Computed values

crystal & case & theory & remark & average bond length at the La sites [Å] & length of the shortest bond to any lanthanum atom [Å] & effective co-ordination number of lanthanum & maximum atomic displacement of La relative to its ideal position [Å] & average bond length at the Lu sites [Å] & length of the shortest bond to any lutetium atom [Å] \\
\hline
LaLuO$_3$ perovskite & (110) epilayer, -2% equibiaxial strain, Pnma & r2SCAN+rVV10 & not checked against measurements & 2.487 & 2.349 & 6 & 0.32 & 2.179 & 2.164 \\